{"formula": "tetragonal magnesium hafnium tin oxide (Mg₃HfSn₂O₉)", "sg": "P4/mmm", "xc": "mBJ", "CBM effective mass [m₀]": 0.36}
{"formula": "Nb5C2Ge2Sn", "sg": "R3m", "xc": "r2SCAN meta-GGA", "theoretical density [g/cc]": 6.935, "⟨dNN⟩ [Å]": 2.302, "lattice constant a [Å]": 3.182, "c-axis length [Å]": 61.63, "mean distance between the Nb site and its first-shell neighbors [Å]": 2.336}